WC gives Ta3VO10 (Pm) (at 3 GPa) a harmonic average of the effective mass of holes over crystal directions of 2.127 m_e. optB88-vdW predicts that CuRuTaTi (F-43m) (at 2 GPa) has a density of states within about 0.2 eV of the Fermi energy of 0.817 states/eV per atom and a mean Fermi speed of 2.683 10⁵ m/s. SevenNet-l3i5 (machine-learned potential) gives NbTa3Hf2N6 (P-6m2) a polycrystalline shear modulus in the Voigt-Reuss-Hill approximation of 139.3 GPa, an aggregate Young's modulus Y (VRH) of 361.1 GPa, a C11 of 478.2 GPa, a C12 of 192.1 GPa, a C13 of 201.6 GPa and a C33 of 508.6 GPa. DFT-LDA gives Pb2SiGeO8 (Pm) a calculated smallest valence-to-conduction band gap at the same k-point of 0.248 eV. GFN1-xTB (tight binding) predicts that Mo2WNbSe8 (P3m1) (-2% (0001) biaxial strain) has a volume per atom of 18 Å³ per atom. DFT (PBEsol) predicts that Ga2InScO6 (P3m1) has an εs of 21. DFT (PBEsol) predicts that In2Ag2CsAs3 (P-4m2) has a volume per atom of 26 Å³ per atom. GFN1-xTB (tight binding) gives B4P2AsSb (Cm) a volume per atom of 13 Å³ per atom. DFT (PBE) predicts that SnAl3 (Pm-3n) (lattice parameters set to Zr3Sn values) has a softest optical mode frequency at q = 0 (negative if unstable) of -52.35 1/cm. DFT (PBEsol) predicts that ZnCu3NiCo3 (P-6m2) has a magnetic moment per atom of 0.6 μB/atom. DFT (PBEsol) gives MoW2Si6 (C222) an a of 4.576 Å, a b-axis length of 7.934 Å, a unit-cell parameter c of 6.593 Å, a theoretical density of 8.771 g/cm^3, an average distance from each atom to its closest neighbor of 2.556 Å and a smallest first-neighbour distance of silicon of 2.550 Å. HSE06@PBE gives InGaO3 (R3c) (+3% (0001) biaxial strain) a calculated smallest valence-to-conduction band gap at the same k-point of 2.615 eV. As measured, unstrained InGaO3 (β-Ga2O3 type, C2/m) has a band gap of 3.3 eV (approximate). DFT (PBEsol) predicts that Ag2CuCo (P4/mmm) has a calculated band-gap energy of 0.0 eV. PBE0@PBE predicts that GaAl4As5 (Cm) (-3% uniaxial strain along [001], other dimensions held) has a calculated band-gap energy of 2.4 eV. DFT (PBE) gives CdZnS2 (P3m1) (-0.75% uniaxial strain along [1-100]) a ⟨ε⊥⟩ of 0.233 %. DFT (PBE) predicts that RuV2NbO8 (Cm) (+1.5% uniaxial strain along [001]) has a density of states within about 0.4 eV of the Fermi energy of 0.330 states/eV per atom, a spin polarization near the Fermi level of 49.83 % and a highest spin moment of any atom of 0.813 Bohr magnetons.